Crystal	System	Method	Remark	Result
gas-phase reaction Al(iPr-amd)(CH3)2 → Al(CH3CH(CH3)NC(CH2)NCH(CH3)CH3)(CH3) + CH4	iPr-amd: N,N'-diisopropylacetamidinate	r2SCAN-D4//PBE0-D3(BJ)	not checked against measurements	enthalpy of reaction at 298 K 141.5 kJ mol⁻¹
F-covered Al(111) at a coverage of 29.0 F atoms/nm², starting from the clean surface	surface area of 0.83 nm² per cell	r2SCAN+rVV10	a rebuilt layer, which a real surface needn't reach	Bader charge averaged over added fluorine atoms that each bind 2 Al and sit over 0.6 Å below one or more of those -0.89 e; d_avg(F–Al) for introduced F bound to 2 Al (the highest of them more than 0.6 Å above that F) 1.819 Å
aqueous reaction in which water, with the aid of HF, breaks the Si-Cl bond on post-halogen-etch silicon (modeled as the cluster SiH₂(SiH₃)-Cl)	plus 3 explicit H2O, etchant conc. 1 M, proceeding associatively	r2SCAN-D4/SMD//B3LYP-D4	this method missed its lab check; no saddle was found, so a constrained structure stands in for it	ΔG_TS1 relative to the sum of the isolated reactants (Si–O bond making, T = 25 °C) 35.5 kJ mol⁻¹
low-density amorphous InGaZnO₄ (5.53 g/cm³)	O atom (bonded to 3 In and 1 Zn; 3.16 Å from the defect) at an O vacancy holding two H (charge 0; as two H on metals; the missing O was bonded to 3 In and 1 Ga; nearest metals Ga at 1.9 Å, In at 2.3 Å, In at 2.4 Å, In at 2.8 Å and In at 3.6 Å)	HSE06 on r2SCAN geometries	such values missed their lab check; a learned potential made the glass; includes a lasting rearrangement of the glass	¹⁷O quadrupolar coupling constant C_Q -1.85 MHz